Simulation summary

Task: estimate the r2SCAN result for TiV3Fe4 in P4/mmm.
Answer: plasma frequency 4.48 eV, rms Fermi velocity 3.58 ×10⁵ m/s, resistivity times mean free path 9.50 ×10⁻¹⁶ Ω m², lowest plasma frequency 4.03 eV, highest plasma frequency 4.69 eV and resistivity times mean free path along best axis 8.80 ×10⁻¹⁶ Ω m²

Q: What does r2SCAN give for BaCa4Zn2 in Cmmm?
A: The nearest neighbours (Zn–Zn) is 2.43 Å, the nearest neighbours (Ca–Zn) is 3.19 Å and the nearest neighbours (Ba–Zn) is 3.93 Å.

Q: What does r2SCAN give for Sr₂Ca₆RhAg in Fm3̄m?
A: The elastic constant (C11) is 43.3 GPa, the elastic constant (C12) is 13.1 GPa and the elastic constant (C44) is 10.1 GPa.

Q: What does r2SCAN+U shifted to the HSE06 gap give for MgTi11O20 in Pm?
A: The calculated onset above band gap is 0.15 eV, the onset of direct absorption at 10 per μm is 1.54 eV, the direct absorption at 589 nm is 13 per μm and the efficiency of an ideal solar cell 0.5 μm thick by direct absorption is 29.0 %.